DFT results

Formula, Space group, Functional, Result
MnSnF4, "I4_1md, #109", r2SCAN+U, distance between the nearest manganese and fluorine atoms 2.11 Å; distance between the nearest tin and fluorine atoms 2.27 Å
Cs4PtTe, "P4/mmm, #123", DFT-r2SCAN, distance between the nearest cesium and platinum atoms 3.61 Å; distance between the nearest cesium and tellurium atoms 3.80 Å
CaAsO3, "P1, #1", DFT-r2SCAN, distance between the nearest arsenic and oxygen atoms 1.69 Å; distance between the nearest calcium and oxygen atoms 2.24 Å
C16H20F12O4, "P-1, #2", r2SCAN+rVV10, distance between the nearest carbon and hydrogen atoms 1.09 Å; distance between the nearest carbon and fluorine atoms 1.34 Å; distance between the nearest carbon and oxygen atoms 1.38 Å
In3PTe3, Pmn21, r2SCAN+rVV10, distance between the nearest indium and phosphorus atoms 2.55 Å; distance between the nearest indium and tellurium atoms 2.73 Å
MnBr2Cl, "Pnna, #52", r2SCAN+U+rVV10, distance between the nearest manganese and chlorine atoms 2.43 Å; distance between the nearest manganese and bromine atoms 2.47 Å
ScAg4, "I4/mmm, #139", DFT-r2SCAN, dNN(Ag–Ag) 2.87 Å; distance between the nearest scandium and silver atoms 2.90 Å
YMn4P2, "P4_2/mnm, #136", DFT-r2SCAN, distance between the nearest manganese and phosphorus atoms 2.39 Å; distance between the nearest yttrium and phosphorus atoms 2.89 Å
CoRhNbO6, "P4_2nm, #102", r2SCAN+U, distance between the nearest cobalt and oxygen atoms 1.87 Å; distance between the nearest niobium and oxygen atoms 1.93 Å; distance between the nearest rhodium and oxygen atoms 1.97 Å
Hg3SbI3, "Pm, #6", r2SCAN+rVV10, distance between the nearest mercury and antimony atoms 2.67 Å; distance between the nearest mercury and iodine atoms 2.75 Å
Rb3PrO3, "Imma, #74", DFT-r2SCAN, distance between the nearest praseodymium and oxygen atoms 2.25 Å; distance between the nearest rubidium and oxygen atoms 2.72 Å
Nb3Mo2Mn, "Cmmm, #65", DFT-r2SCAN, distance between the nearest niobium and manganese atoms 2.76 Å; distance between the nearest niobium and molybdenum atoms 2.76 Å